Crystal	Space group	Method	Density of states within about 0.4 eV of the Fermi level [states/eV per atom]
La3AuGa2	P4/mmm	PBEsol	0.808
Au₂Ag₂In₃Sn₅	No. 42	WC	0.400
Rb₂KPdCl₆	No. 87	HSE06	0.275
TaNb3V4Al4	Pmm2	PBEsol	0.871